At the r2SCAN, of the electrons alone, at long wavelengths level, KSb(PO4)2 (R-3) shows a birefringence of 0.015 and a refractive index of 1.648.
At the r2SCAN, of the electrons alone, at long wavelengths level, tetragonal KAgTe (P4/nmm) shows a birefringence of 0.290 and a refractive index of 2.443.
At the r2SCAN, of the electrons alone level, monoclinic BiC2O3 (C2/m) shows a birefringence of 0.333 and a refractive index of 2.087.
At the r2SCAN, of the electrons alone level, orthorhombic PbMgSe2 (Pmmn) shows a birefringence of 0.541 and a refractive index of 3.159.
According to r2SCAN, of the electrons alone, trigonal Li2MgSe2 (P-3m1) has a birefringence of 0.011 and a refractive index of 2.195.
At the r2SCAN, of the electrons alone, at long wavelengths level, TaO2(ClO2) (P2) shows a birefringence of 0.337 and a refractive index of 2.016.
At the r2SCAN, of the electrons alone, at long wavelengths level, monoclinic Hg(IO3)2 (P2_1) shows a birefringence of 0.206 and a refractive index of 2.092.
At the r2SCAN, of the electrons alone, at long wavelengths level, orthorhombic LiBeF3 (Fmmm) shows a birefringence of 0.015 and a refractive index of 1.270. When LiBeF3 (phase not stated) is measured, the refractive index is 1.35.
At the r2SCAN, of the electrons alone, at long wavelengths level, α-NaFeO2-type SrHfN2 (R-3m) shows a birefringence of 0.149 and a refractive index of 2.935.
According to r2SCAN, of the electrons alone, orthorhombic RbCu2Br3 (Cmcm) has a birefringence of 0.065 and a refractive index of 1.894.
According to HSE06, of the electrons alone, at long wavelengths, rhombohedral Si2O3 (R-3c) has a birefringence of 0.035 and a refractive index of 1.600. As measured, Si2O3 (phase not stated) has a refractive index of 1.55 (film, at 1000 nm).
At the r2SCAN, of the electrons alone, at long wavelengths level, K4Po3 (P63mc) shows a birefringence of 0.348 and a refractive index of 2.259.
According to r2SCAN, of the electrons alone, at long wavelengths, monoclinic Li2PtSe3 (C2/m) has a birefringence of 0.569 and a refractive index of 3.290.
According to r2SCAN, of the electrons alone, tetragonal Tl2InGaTe4 (I-42m) has a birefringence of 0.171 and a refractive index of 3.382.
According to r2SCAN, of the electrons alone, at long wavelengths, rhombohedral Cs2Hf(BO3)2 (R-3m) has a birefringence of 0.140 and a refractive index of 1.772.
At the r2SCAN, of the electrons alone, at long wavelengths level, orthorhombic RbIBrCl (Pnma) shows a birefringence of 0.537 and a refractive index of 1.938.